Computed values

formula & system & functional & remark & result \\
\hline
Pca21-phase ZrO₂ doped with 3.12% La and 3.12% Sc (cation-site basis) and containing 1.56% compensating O vacancies (O-site basis) & zero stress, one Zr₃₀LaScO₆₃ special quasirandom structure (SQS) & r2SCAN+rVV10 & - & mean static k value at fixed strain 25.5; static relative permittivity εr along the long axis a at constant strain 22.0; low-frequency dielectric constant along [010], clamped cell 26.3; εcc(0) at fixed strain, c being the polar axis 28.2 \\
breakup of surface-bound HCOOH into adsorbed HCO and OH fragments on the (0001) face of ruthenium already carrying 5.9 CO per square nanometer & 1.02 nm² surface supercell & RPBE//rev-vdW-DF2 & an adsorbed state may be short-lived & ETS − E(separately adsorbed products) 0.65 eV \\
Cu(111) (clean surface) & C atom (in C6H5CoO; bonded to H, 2 C and Co; one of 5 alike) of the adsorbed product of the step CoCp(CO)2 → Co(C5H5)(CO)* + CO*, adsorbed at a surface density of 1.14 × 10¹⁴ per cm² & r2SCAN on r2SCAN+rVV10 geometries & not fully relaxed in its magnetic state; the product may have lower forms & Bader effective charge of carbon in the ground state -0.11 e; Bader charge of C with the core hole (hole charge included) -1.25 e; adsorbate's uptake of Bader electrons in response to core ionisation (overstates the charge transfer) 0.77; range of initial-state C 1s core-level shifts among like atoms (max − min) 0.11 eV \\
aluminum and tungsten co-doped ZrO₂, antipolar orthorhombic phase (Pbca), at 12.5% and 6.25% of cation sites, respectively & zero stress, one Zr₂₆Al₄W₂O₆₄ special quasirandom structure (SQS) & PBEsol & not checked against measurements & relative energy (monoclinic phase = 0) 90.4 meV per formula unit \\
an O vacancy near the interface of amorphous Y2O3 on amorphous SiO2 & 2.7 Å into the amorphous Y2O3 from interface 1, at a site bonded to 4 Y & HISS & one site in one model; the glass itself may hold the carrier; not converged with the cell's size; the same calculation in HSE06 missed its lab check & -1/-2 trap level above the valence band edge of amorphous Y₂O₃ 5.68 eV \\
hydroxylated α-Al2O3(0001), with 15.3 bridging OH per nm² & Al atom (bonded to 3 N, and to O of the surface) of intact adsorbed Al(NMe2)3, coverage 0.73 per nm² & HSE06 ΔSCF on r2SCAN+rVV10 geometries & its lab check passed, but had no case like this & aluminum 2p3/2 core-electron binding energy shift (ΔCEBE) from the same level in the substrate -0.08 eV \\
alpha-cristobalite SiO₂ (101) surface carrying 4.9 × 10¹⁴ single silanols/cm² & band of the O-H stretch of weakly hydrogen-bonded OH bonded to Si (4 modes per cell) at the reacting site before the step O-MoOCl3* + NH3 → O-MoOCl2(NH2)* + HCl (earlier: MoOCl4 binds at O-H and loses Cl as HCl), 1.6 nm² supercell & r2SCAN+rVV10 & such values missed their lab check in r2SCAN+rVV10; rough for a hydrogen-bonded group & anharmonicity-corrected wavenumber (Morse model) 3555 cm⁻¹ \\
an O vacancy with added N near the interface of amorphous HfO2 on amorphous InGa3Zn2O8 & 0.1 Å into the amorphous HfO2 from interface 2 & HSE06 & one site in one model; shallow levels aren't counted; the passivant doesn't stay bonded at the defect; the defect moves or rebonds away from this site; includes a wider rearrangement of the stack; a more oxidized form may be more stable; its depth differs with its charge & equilibrium charge state for EF = E_VBM of a-InGa₃Zn₂O₈ 5 e \\
H loss from cyclo[C(O)CCH₂CHCCCH₂CH₂]* to the surface, giving cyclo[C(O)CCHCHCCCH₂CH₂]* + H*, on Ir(100) & - & RPBE//rev-vdW-DF2 & not checked against measurements & surface reaction energy ΔE, each adsorbate in its own cell -0.06 eV \\
second transition state in the aqueous cleavage of the Si-H bond of SiH2(NH2)-H (a cluster model of hydrogen-rich nitride or polysilazane) by HF2⁻ & 3 further explicit waters, etchant at 1 mol/L, associative path; at this point: Si-F forms & B3LYP-D4/C-PCM & - & distance between the central Si and the leaving H 1.488 Å; abs(ν_imag) 134 cm⁻¹; Si···F distance for the bond being formed 2.284 Å; entering group–reaction centre–leaving group angle 77 deg \\
adsorbate-free buckled-dimer Si(100)-p(2×2) surface & one impact of a neutral 50 eV Ne atom, normal incidence, impact parameter 1.79 Å to a topmost Si and 0.84 Å to a second Si 1.4 Å below the top, T = 0 K, at maximum force on the projectile & r2SCAN molecular dynamics & one trajectory, not a mean & force acting on the projectile 43.1 eV/Å; distance between the projectile and the nearest Si atom 1.22 Å; projectile depth below the topmost host atom (negative if above) 0.84 Å; kinetic energy (KE) of the impinging particle 32.39 eV \\
amorphous In-Ga-O with In:Ga = 1:1 & In atom (bonded to 5 O; 2.13 Å from the defect) at an O vacancy (charge +2; the missing O was bonded to 2 In and 1 Ga; nearest metals In at 2.1 Å, In at 2.7 Å, Ga at 3.0 Å, Ga at 3.0 Å and Ga at 3.2 Å) & LAK on r2SCAN geometries & such values missed their lab check, which had only other elements; a learned potential made the glass; includes a lasting rearrangement of the glass & ¹¹⁵In nuclear quadrupole coupling constant (C_Q) 319 MHz \\
hydroxylated monoclinic ZrO₂(1̄11) surface (4.5 bridging OH/nm²) & Si atom (bonded to O and 3 C) of intact adsorbed SiMe3(OMe), adsorbed at a surface density of 0.75 × 10¹⁴ per cm² & r2SCAN+rVV10 & a bond of the surface opens & bond distance R(Si–O) 1.71 Å; smallest bond length d(Si–C) 1.85 Å; maximum bond distance r_max(Si–C) 1.87 Å; z − z(top heavy atom of the adsorbate-free surface) 2.1 Å \\
zinc-blende InSb & bromine atom occupying an antimony lattice site (Br_Sb), atoms exchanged with reservoirs of the pure elements & rev-vdW-DF2 with HSE06 band edges & an unsure finite-size correction; not checked against measurements & defect formation enthalpy with the Fermi energy at midgap -0.27 eV; most stable charge state with the Fermi level at midgap 2 e \\
amorphous Ga2O3 & Ga atom (bonded to 5 O; 3.41 Å from the defect) at interstitial H (charge -1; as a hydroxyl; nearest metals Ga at 2.5 Å, Ga at 2.6 Å, Ga at 2.9 Å, Ga at 3.2 Å and Ga at 3.2 Å) & HSE06 on r2SCAN geometries & such values missed their lab check; a learned potential made the glass; it may ionize in a larger cell; metals trap two of the electrons; the sign means little, as η is near 1 & ⁷¹Ga quadrupole coupling C_Q (eQV_zz/h) -12.0 MHz \\
wurtzite AlN & gallium atom occupying an aluminum lattice site next to a titanium atom occupying an aluminum lattice site (Ga_Al–Ti_Al), charge +1, atom: Ga with 4 N at 1.93 to 1.99 Å, part of the defect & r2SCAN & - & ground-state partial charge on gallium from Bader analysis 1.60 e \\